r2SCAN+U predicts that Fe3F8 (Cmmm, orthorhombic) has a V/N of 12.9 Å^3/atom.
r2SCAN+rVV10 predicts that Rb4BiBr3 (P3121, trigonal) has a net magnetization of 0.00 Bohr magnetons per atom.
HSE06 predicts that lithium molybdenum selenide (Pmna, orthorhombic) has a calculated band gap E_g of 0.40 eV.
HSE06 gives ThTiCl8 (C2, monoclinic) a calculated band gap E_g of 3.55 eV.
In the lab, PbO (phase not stated) shows a formation enthalpy of -52.5 kcal/mol, or -1.14 eV/atom (298 K). r2SCAN predicts that lead(II) oxide (Cmcm, orthorhombic) has a ΔE_f of -1.23 eV/atom.
r2SCAN+rVV10 gives LiC6Br (P-6m2, hexagonal) a mass per unit volume of 2.39 g/cm^3, a ΔE vs. competing phases of 48 meV per atom and a cohesive energy of 6.56 eV/atom.
r2SCAN predicts that Tm3AuN (Cmcm, orthorhombic) has a ΔE_f of -1.22 eV/atom.
HSE06 gives lithium hexafluorotitanate (P42/mnm, tetragonal) a calculated band gap E_g of 6.79 eV.
r2SCAN+rVV10 predicts that NaAg2BaTe4 (I4mm, tetragonal) has a ΔE_f of -0.80 eV/atom.
r2SCAN predicts that ThFeGe (I41md) has a mass per unit volume of 9.45 g/cm^3, a ΔE vs. competing phases of 185 meV per atom, a cohesive energy of 5.25 eV/atom and a density of states at the Fermi energy of 0.59 per eV per atom.
r2SCAN+rVV10 gives AgVCl4 (Imma, orthorhombic) a max. AM spin splitting of 0.25 eV, an average altermagnetic spin splitting of 0.033 eV and an energy gain of the most stable altermagnetic configuration over the lowest non-altermagnetic one of -0.6 meV per magnetic atom.
r2SCAN gives MgPdAl2 (Fm-3m) a ΔE_f of -0.31 eV/atom.